Computed values

formula, space group, case, method, remark, result
"Ge(111), with one H on each top Ge atom", -, "etch step (*Ge)SiI3 → *GeI + SiI2(g) (SiI2 leaving), 1.25 nm² cell", r²SCAN+rVV10, -, zero-point correction to the activation barrier -0.03 eV; zero-point correction to the reaction energy to the separated products -0.05 eV
Sc/W co-doped tetragonal Hf₀.₅Zr₀.₅O₂ (P42/nmc) with 6.25% Sc and 3.12% W on the cation sites, -, "fully relaxed Zr₁₅Hf₁₄Sc₂WO₆₄ supercell, one special quasi-random structure", LDA, the same calculation in r2SCAN+rVV10 missed its lab check, relative energy with respect to the ferroelectric Pca2_1 phase 34.3 meV per formula unit
Sn at the coincidence interface of Rh(111) with Ti-terminated TiN(111), -, "one solute atom per 1.00 nm², matched at 16:13 surface cells, rotated by 13.9°, TiN strained by -0.4% and -0.4%", r2SCAN, "not checked against measurements; an idealized interface, with no sites tried inside the TiN; the conductor would break within itself first", "E_seg^FS, solute from a bulk substitutional site in Rh to the TiN fracture surface (negative = binding) -0.22 eV"
gaseous SiCl2(NHMe2), -, name: dichloro(dimethylamine)silicon, binary-encounter-Bethe (BEB) theory on G0W0 levels//ωB97X-D3(BJ), not checked against measurements, energy of the electron-impact ionisation cross-section maximum 67 eV
bare Al(111), -, "ordered monolayer of the amine C8H19N (R-NH2 → RNH2*, R = octyl)", BEEF-vdW on rev-vdW-DF2 geometries, this kind of calculation missed its lab check, "surface coverage that minimizes the energy per molecule (out of 3.63, 4.15 and 4.84) 3.63 molecules/nm²"
bare Ir(111), -, "band of the symmetric Ir-Al stretch of Al bonded to two C and three Ir (one mode per cell) at the reacting site before the step Cl* + AlMe2* → AlMe2Cl (earlier: AlMe2Cl monomer dissociates at its bond to Cl), 1.0 nm² cell", r²SCAN+rVV10, not checked against measurements, out-of-plane IR intensity per cell 4.3 km/mol
clean Co(0001) single-crystal surface, -, "ordered monolayer of the carboxylic acid C19H38O2 (R-COOH → RCOO* + ½ H2, R = octadecyl), 5.44 molecules/nm², 2 per cell", r²SCAN+rVV10 on rev-vdW-DF2 geometries, not checked against measurements; uncertain by about 0.2 μB, m_spin(coated FM slab) − m_spin(uncoated FM slab) 0.2 μB per molecule
surface reaction AlBr₂I* → AlBrI* + Br* on aluminum-terminated D023-ZrAl₃(110), -, -, RPBE//rev-vdW-DF2, -, activation barrier relative to the adsorbed reactant 0.02 eV; ETS relative to the gas-phase reactant -1.49 eV
H-terminated Si(100)-(2×1) (one H per dimer atom), -, "etch step (*Si)2SiI2 + HI(g) → (*Si)SiI3 + *SiH (HI breaking the Si-Si back bond; once the site has reacted with 1 HI), cell area 1.18 nm²", rev-vdW-DF2//r²SCAN+rVV10, not checked against measurements, adsorption energy ΔE_ads of the unreacted species (more negative = more strongly bound) -0.24 eV; product energy relative to the separated reactants -0.58 eV
carbon, No. 227, "Ruᵢ diffusion, path: the lowest for long-range travel, charge 0", r2SCAN, a change of spin could lower the barrier; a rival form or path lies close; this method missed its lab check, "lowest principal value of the migration dipole tensor, P_saddle − ⟨P_ground⟩ with the ground state averaged over its orientations (positive when it dilates the lattice) -26.3 eV; intermediate principal value of the saddle-point elastic dipole tensor relative to the orientation-averaged ground state (positive = expansive) 8.4 eV; ΔP_max, largest principal elastic dipole of the transition state after subtracting the orientation-averaged ground-state dipole (positive for dilatation of the crystal) 25.8 eV"
bare β-Ga₂O₃ (010) surface, -, "surface O atom (bonded to H and 2 Ga; donating an H bond to Cl; 0.9 Å above the adsorbate-free surface's top heavy atom) beside reacted HCl (split into Cl (on Ga) and H (on O)), surface coverage 0.73 nm⁻²", PBEsol ΔSCF on r²SCAN+rVV10 geometries, "its lab check passed, but had no case like this; the surface is metastable, as it has a lower form; other products may be lower", BE(O 1s) relative to E_vac of the surface prior to adsorption (single-line experimental calibration) 538.06 eV; O 1s binding energy shift relative to the substrate peak 1.64 eV
"hydroxylated monoclinic HfO2(-111), with 2.3 terminal OH and 2.3 bridging OH per nm²", -, "band of the O-H stretch of OH bonded to two Hf (one mode per cell) at the reacting site after the step O-H* + RuCp2 → O-Ru(C5H5)* + CpH, 1.3 nm² cell", r²SCAN+rVV10, such values missed their lab check in r2SCAN+rVV10; the product may have lower forms, harmonic frequency 3754 1/cm; anharmonic frequency (Morse estimate) 3563 1/cm; harmonic frequency ω of the deuterated analog (D for H) 2732 1/cm
bare W(110), -, "surface W atom (bonded to H and 10 W, and to 2 C of the adsorbate; 0.1 Å above the adsorbate-free surface's top heavy atom) beside the adsorbed product of the step Et* → CH2=CH2* + H* (earlier: Et is adsorbed alone), coverage 0.88 per nm²", r²SCAN on r²SCAN+rVV10 geometries, the product may have lower forms, "Bader charge on W in the ground state 0.46 e; Bader charge on core-ionised W, counting the hole's positive charge -0.12 e"
wurtzite GaN, P63mc, "Fe on Ga's site next to interstitial Be, charge +1, spin 2, about Cs symmetry, nucleus: Ga with 4 N at 1.94 to 1.95 Å, 2.9 Å from the atom with the most spin", DD-PBE0 on HSE06 geometries, -, ⁶⁹Ga quadrupole coupling constant -4.86 MHz; atomic spin population (Voronoi partitioning) 0.010 electrons
R-type (parallel) bilayer GaS sliding from the AbbA BccB state to the AbbA CaaC state, -, "under +2% biaxial strain, stacking listed bottom to top, anions in uppercase", LDA, not checked against measurements, "C11 (2D, monolayer) 81.5 N/m; C12 (2D, monolayer) 16.5 N/m"
the aqueous oxidation of the Ge-Ge bond of GeH(GeH3)(OH)-GeH3 (a cluster model of germanium) by peracetic acid with HF, -, "3 further explicit waters, etchant at 1 mol/L, its parts already together, multistep oxidation", r²SCAN-D4/SMD//B3LYP-D4, "this method missed its lab check; the change with temperature is unreliable; B3LYP-D4 and ωB97M-V disagree, so the saddle may be misplaced; ωB97M-V's barriers for Ge and SiGe are far above those from measured etch rates", log10 of the pseudo-first-order Eyring rate constant per bond in s⁻¹ at 80 °C and 1 mol/L preassociated etchant 2.7